First-principles data

- amorphous SiO2 with 4.1 OH/nm², reaction O-H* + (O)2Sn(NMe2)2* → (O)3Sn(NMe2)* + HNMe2 (later ligand exchange; following O-H* + Sn(NMe2)4 → O-Sn(NMe2)3* + HNMe2 and then O-H* + O-Sn(NMe2)3* → (O)2Sn(NMe2)2* + HNMe2; the grafted Sn is bonded to two O of the surface), periodic surface cell, 1.45 nm²: ωB97M-V//r²SCAN+rVV10 (remark: r2SCAN+rVV10 missed its lab check on barriers; may be largely strain; one patch of a glass that a learned potential made) forward reaction barrier, Ea,fwd 0.30 eV, Ea,rev (from adsorbed products) 1.25 eV, energetic span of the reaction path, desorption included (largest rise from any state to a later one) 1.45 eV
- wurtzite AlN (P63mc), C on N's site, charge 0, spin 1/2, about Cs symmetry, nucleus: Al with 3 N at 1.87 to 1.89 Å and 1 C at 2.03 Å, 2.03 Å from the atom with the most spin: hybrid DFT (HSE06) (remark: the isotropic part lacks core polarization) principal ²⁷Al hyperfine coupling of smallest magnitude 34.7 MHz, aluminum-27 A-tensor principal value ranked second by magnitude 35.4 MHz, largest-magnitude principal value of the ²⁷Al hyperfine tensor 87.8 MHz
- 180° DW on (010) in o-Hf0.5Zr0.5O2 (Pca21), with the tetragonal pattern reversed and the polar layers in register, which is locally Pbca, cations ordered in planes that alternate along c, at -2% biaxial strain across the polar axis: DFT-PBEsol (remark: not checked against measurements) domain wall energy per unit area -59.7 mJ/m², barrier for the whole wall to move one step with oxygen crossing the cation plane 185.0 mJ/m², polarization step across the DW, with oxygen crossing the cation plane 131.6 μC/cm²
- Mo substituting for Ni at the (110) twin boundary in MnP-type NiSi, one solute atom per 0.68 nm²: RPBE (remark: not checked against measurements) lowest segregation energy, referenced to a substitutional site in bulk NiSi (negative values favour segregation) -0.40 eV
- Ru(0001), with a quarter layer of O in hcp hollows (2×2), Al atom (bonded to 3 N, and to O of the surface) of intact adsorbed Al(NMe2)3, coverage 0.99 per nm²: r²SCAN on r²SCAN+rVV10 geometries ground-state partial charge on Al from Bader analysis 2.43 e, atoms-in-molecules (AIM) charge on Al with the core vacancy present and its charge counted 2.81 e, change in adsorbate Bader electron population from the ground state to the core-hole state (overestimates electron transfer) 0.63
- amorphous HfO2 with 6.7 OH per nm², reaction O-[C4H12NSi]* + Hf(MeCp)2Me(OMe) → O-Hf(MeCp)2(OMe)* + [C4H12NSi]Me (Hf(MeCp)2Me(OMe) = methoxo(methyl)bis(methylcyclopentadienyl)hafnium) at a full inhibitor layer of bis(dimethylamino)dimethylsilane (bound by SiMe2(NMe2)2 + H* → SiC4H12N* + C2H7N; 1.7 per nm²), less one molecule per cell,, 1.19 nm² cell, gas at 10 Pa: transition-state theory on r²SCAN+rVV10 (remark: not checked against measurements; an unconfirmed saddle; one patch of a glass that a learned potential made; other bonds change too; with estimated vibrations) log₁₀ of the net reaction rate per surface site (s⁻¹) at 150 °C, side reactions ignored -25.5, log₁₀ of the net reaction rate per surface site (s⁻¹) at 250 °C, side reactions ignored -21.0, log₁₀ of the net reaction rate per surface site (s⁻¹) at 350 °C, side reactions ignored -18.5
- w-Al0.75Sc0.25N:La with La at 2.08% of cation sites, stress-free, Al35Sc12LaN48 SQS supercell, one configuration, monodomain: DFT (LDA) (remark: the same calculation in r2SCAN+rVV10 missed its lab check) piezoelectric coefficient d33 18.6 pm/V, piezoelectric coefficient d31 -7.0 pm/V, piezoelectric coefficient d15 -3.9 pm/V, d33,f with in-plane substrate clamping, along c 10.59 pm/V
- amorphous In-Ga-Zn oxide (In:Ga:Zn = 3:2:1), O atom (bonded to 2 Ga and 2 Zn; 3.59 Å from the defect) at an O vacancy holding one H (charge -1; as H on metal; the missing O was bonded to 2 In and 2 Ga; nearest metals In at 2.0 Å, In at 2.3 Å, Ga at 2.3 Å, Ga at 2.3 Å and In at 2.9 Å): DFT (r2SCAN) (remark: not checked against measurements; a learned potential made the glass; it may ionize in a larger cell; metals trap two of the electrons, and in HSE06 such forms are almost never as stable as charge +1; without the cell's charged background, about 0.2 eV higher per unit of positive charge; with the core hole its sign may differ) O 1s binding energy shift without final-state effects, relative to the O average in the defect-free film 0.47 eV, ΔEB(O 1s, initial state) with respect to the same site in the defect-free cell 0.07 eV
- gas-phase reaction ZrFCl3 → ZrCl3 + F: a collision-limit estimate on ωB97M-V//PBE0-D3(BJ) (remark: not checked against measurements) upper bound on log10(k∞/s⁻¹) at 200 °C -52.5, upper bound on log10(k∞/s⁻¹) at 300 °C -40.4, upper bound on log10(k∞/s⁻¹) at 400 °C -32.0
- bare amorphous InGaZnO4 substrate, surface Ga atom (bonded to 3 O, and to Cl of the adsorbate; 1.1 Å below the adsorbate-free surface's top heavy atom) beside reacted SiHCl3 (split into Cl2HSi (on O and Zn) and Cl (on Ga)), adsorbate coverage of 0.86 per nm²: r²SCAN ΔSCF on r²SCAN+rVV10 geometries (remark: its lab check passed, but had no case like this; one small patch, and a learned potential made the glass; its calibration, in a metal, may not carry over; other products may be lower) Ga 2p3/2 core-level binding energy (CLBE, from the surface's pre-adsorption vacuum level, aligned to one measured peak) 1123.71 eV
- gas-phase oxidative addition of H2 to Co(CH2CHCH2)(CO)2 to form CoH2(CH2CHCH2)(CO)2: transition-state theory with Eckart tunneling on PBE0-D3(BJ)//ωB97X-D3(BJ) (remark: the same calculation in ωB97M-V missed its lab check on rates; may be far slower at low pressure) log10 of the high-pressure-limit rate constant (cm³ molecule⁻¹ s⁻¹) at 100 °C -17.0, log10 of the high-pressure-limit rate constant (cm³ molecule⁻¹ s⁻¹) at 200 °C -16.0, log10 of the high-pressure-limit rate constant (cm³ molecule⁻¹ s⁻¹) at 300 °C -15.3, log10 of the high-pressure-limit rate constant (cm³ molecule⁻¹ s⁻¹) at 400 °C -14.8
- gaseous POCl3, name: phosphoryl chloride: ωB97M-V without VV10//ωB97X-D3(BJ) total dipole moment 2.55 D
- Ga-doped Mo(110) with 0.25 ML Ga substituted in the surface layer: DFT-PBEsol (remark: the added element's arrangement is assumed) work function 4.6 eV
- clean (110) facet of W, reaction Ru(tmm)(CO)3 → C7H5O3Ru* + H* (by C-H scission; Ru(tmm)(CO)3 = tricarbonyl(trimethylenemethane)ruthenium) at a full inhibitor layer of butanethiol (bound by BuSH → C4H9* + S* + ½ H2; 2.7 per nm²), less one molecule per cell,, simulation cell cross-section 1.48 nm²: rev-vdW-DF2//r²SCAN+rVV10 (remark: not checked against measurements; a lower path may exist; other bonds change too; the inhibitors move aside, over an unknown barrier; the top may be a constrained point on the way into the layer) ETS relative to the separated reactants -0.85 eV, ΔETS = ETS(with inhibitor) − ETS(without inhibitor), best site on each surface 4.15 eV
- amorphous Al2O3 with 7.2 OH groups/nm², F atom (bonded to Si; accepting an H bond from O; one of 2 alike) of intact adsorbed SiF2, adsorbate coverage of 0.90 per nm²: PBEsol ΔSCF on r²SCAN+rVV10 geometries (remark: not checked against measurements; one small patch, and a learned potential made the glass; the surface is metastable, as it has a lower form; a bond of the surface opens) F 1s core-electron binding energy shift (ΔCEBE) relative to F bound to Si in an isolated SiF2 molecule -2.51 eV
- cubic Ir (iridium) (Fm-3m, #225), vacancy-trapped oxygen, equilibrium vacancies, 1 bar O2, compound formation excluded: PBEsol on rescaled r²SCAN geometries (remark: not checked against measurements) log₁₀ solubility of O (O/host atomic ratio) at 100 °C -30.9, log₁₀ solubility of O (O/host atomic ratio) at 400 °C -18.9, log₁₀ solubility of O (O/host atomic ratio) at 800 °C -13.2
- regular Hf-O bond near the interface of orthorhombic Hf0.5Zr0.5O2(100) on amorphous SiO2, 0.2 Å into the orthorhombic Hf0.5Zr0.5O2 from interface 1, total charge 0, reaction: Hf-O + H2 → Hf-H + H-O: HISS (remark: one path at one site in one model; not checked against measurements) initial-state energy relative to the isolated neutral site and gas-phase H2 -0.04 eV, energy at the top of the minimum-energy path relative to the unreacted neutral site and isolated H2 2.32 eV, energy of the reaction-path end point relative to the neutral site and H2 at infinite separation 0.40 eV
- bare CoSi2(111), ending in a Si-Co-Si trilayer, reaction MoO2Cl2 → MoOCl2* + O*, 1.10 nm² cell, gas at 10 Pa: transition-state theory on r²SCAN+rVV10 (remark: this method missed its lab check on sticking probabilities; a higher saddle may lie on the way; other bonds change too; the adsorbed molecule has a nearly broken bond; the product can fall back, so it assumes a further step that takes 1 s; with estimated vibrations) log₁₀ of the net reaction rate per surface site (s⁻¹) at 150 °C, side reactions ignored -6.1, log₁₀ of the net reaction rate per surface site (s⁻¹) at 250 °C, side reactions ignored -5.0, log₁₀ of the net reaction rate per surface site (s⁻¹) at 350 °C, side reactions ignored -4.2, log₁₀ of the net reaction rate per surface site (s⁻¹) at 450 °C, side reactions ignored -3.6
- gas-phase dissociation Sn(allyl)Me3⁺ → SnMe3⁺ + allyl: ωB97M-V//ωB97X-D3(BJ) (remark: not checked against measurements) dissociation energy at 0 K 1.05 eV
- Si (silicon), B-S pair (B_Si–S_Si), q = 0, C3v: PBEsol at r²SCAN's lattice average distance between the defect B and its 3 neighbouring Si atoms in a supercell of 64 lattice sites sampled at a single k-point 2.025 Å, average distance between the defect S and its 3 neighbouring Si atoms in a supercell of 64 lattice sites sampled at a single k-point 2.350 Å
- AlH(acac) adsorbed on Al/Ir-terminated IrAl(110), acac: acetylacetonate: rev-vdW-DF2 (remark: a bond is so stretched that an adsorbate may be little more than its pieces) net Bader charge of the adsorbate 1.10 e, adsorbate-induced work function change, one adsorbate per 1.02 nm² -1.72 eV, ω_max of the adsorbate (harmonic) 3119 cm-1
- gaseous SiFI3, name: fluorotriiodosilane: binary-encounter-Bethe (BEB) theory on Hartree-Fock orbitals with an ωB97M-V threshold (remark: not checked against measurements) k_ion (Maxwellian electrons, kBT = 2 eV) 7e-16 m³/s, k_ion (Maxwellian electrons, kBT = 3 eV) 5.5e-15 m³/s, k_ion (Maxwellian electrons, kBT = 5 eV) 3.3e-14 m³/s, k_ion (Maxwellian electrons, kBT = 10 eV) 1.5e-13 m³/s
- monoclinic P21/c HfO2 with 3.12% cation-site Ba doping and 1.56% of O sites vacant for charge compensation, fully relaxed Hf31BaO63 supercell, one special quasi-random structure: r²SCAN+rVV10 average Bader charge per Ba atom 1.53 e, average Bader charge per Hf atom 2.72 e, average Bader charge per O atom -1.36 e
- TiN (100), bare, MoO2Br2 adsorbed on a full inhibitor layer of acetylacetone (enol) (bound by Hacac → C5H7O2* + ½ H2; 3.4 per nm²), surface cell area 1.78 nm², p = 10 Pa: transition-state theory on rev-vdW-DF2//r²SCAN+rVV10 (remark: not checked against measurements; its electronic state is in doubt; the adsorbed precursor is ionized, so this holds only at about one per cell; with estimated vibrations) common logarithm of the fraction of sites occupied by the intact molecule at equilibrium at 400 °C, disregarding reactions -7.1
- (Mg, Zr)-codoped w-AlN with Mg on 16.7% and Zr on 16.7% of cation sites, (0001) growth plane, -2% biaxial strain, one quasi-random Al32Mg8Zr8N48 simulation cell, free of domain walls: DFT-PBEsol (remark: not checked against measurements) piezoelectric tensor component e33 1.89 C/m2, piezoelectric tensor component e31 -0.75 C/m2, piezoelectric tensor component e15 -0.49 C/m2, clamped-film piezoelectric coefficient e31,f -1.63 C/m2
- hydroxylated monoclinic ZrO2(-111) surface (4.5 bridging OH/nm²), surface Zr atom (bonded to 6 O, and to N of the adsorbate; 1.5 Å below the adsorbate-free surface's top heavy atom; one of 2 alike) beside the adsorbed product of the step O-H* + Hf(NMe2)4 → O-Hf(NMe2)3* + HNMe2, adsorbate coverage of 0.75 per nm²: r²SCAN+rVV10 (remark: the product may have lower forms) shortest Zr–O bond 2.08 Å, d_max(Zr–O) 2.31 Å, Zr(surface)-N(adsorbate) bond distance 2.43 Å
- cubic RhAl (rhodium aluminide) (Pm-3m, #221), isolated 1.05 nm thick (110) slab, 5 atomic layers thick, top surface covered by an ordered nitrogen overlayer at 8 atoms nm⁻²: DFT (r2SCAN) (remark: magnetic here, unlike the bulk, perhaps spuriously; the adsorbed layer is unstable against desorbing as molecules) geometry-optimised interlayer separation (layers 1 and 2 from the top) 2.222 Å, geometry-optimised interlayer separation (layers 2 and 3 from the top) 2.079 Å, geometry-optimised interlayer separation (layers 3 and 4 from the top) 2.104 Å
- zinc-blende Si0.5Ge0.5, vacancy-vacancy pair (Va_Ge–Va_Si), ordered phase of the alloy, minimum-energy defect configuration at each q: hybrid DFT (HSE06) (remark: the spin is unsure; not checked against measurements) relaxation volume for q = -3, EF at the VBM -35.1 Å^3, V_rel (q = -3, EF = CBM) -26.7 Å^3, lower bound over defect orientations of the formation energy change per unit tensile biaxial strain in the (001) plane, charge -3, Fermi level at VBM 205 meV/%, upper bound over defect orientations of the formation energy change per unit tensile biaxial strain in the (001) plane, charge -3, Fermi level at VBM 259 meV/%, strain sensitivity of the defect formation energy under [110] uniaxial tensile stress, signed minimum over orientations (q = -3, Fermi level at VBM) 72 meV/%, maximum strain derivative of the defect formation energy over orientations, uniaxial tension along [110], charge state -3, Fermi level at the VBM 177 meV/%
- hydrogen interstitial (H_i) in the vicinity of the Al2O3–4H-SiC(0001) interface, 4.8 Å into the 4H-SiC from interface 2, the C face, (000-1), of 4H-SiC against Al2O3, bonded to 1 C + 1 Si at charge +1, bonded to 3 Si at charge -1: hybrid DFT (HSE06) (remark: one site in one model; this method missed its lab check) effective correlation energy U_eff at charge state 0 -1.18 eV
- Cu (Fm-3m), I migration by the interstitial mechanism, at rest I takes a site of Cu and pushes that atom out, under 1 bar each of HI and H2, as if the solution stayed dilute and no compound formed: r²SCAN + harmonic transition-state theory (remark: not checked against measurements; the small cell strains the interstitial, raising its energy; the small cell strains the saddle, raising its energy) base-10 logarithm of the permeability in atoms per meter per second at 100 °C -82.2, base-10 logarithm of the permeability in atoms per meter per second at 400 °C -37.7, base-10 logarithm of the permeability in atoms per meter per second at 800 °C -17.0
- PtAl (P213), free-standing 1.46 nm diameter [111] nanowire, 98 atoms per repeat, as Al49Pt49: RPBE on rescaled r²SCAN geometries (remark: not checked against measurements) energy ΔE above the bulk crystalline phase (T = 0 K) 0.431 eV atom⁻¹, energy relative to bulk, normalised to the nominal surface area (T = 0 K) 1.70 J m-2
- amorphous InGaZnO_x (In/Ga/Zn molar ratio 1/1/2), In atom (bonded to 5 O; 3.45 Å from the defect) at interstitial H (charge -1; as H on metal; nearest metals Ga at 1.6 Å, Zn at 1.9 Å, Zn at 2.3 Å, In at 3.0 Å and Zn at 3.2 Å): HSE06 on r²SCAN geometries (remark: such values missed their lab check, which had only other elements; a learned potential made the glass; usually not the lowest form at this charge; includes a lasting rearrangement of the glass) indium-115 quadrupolar coupling C_Q 210 MHz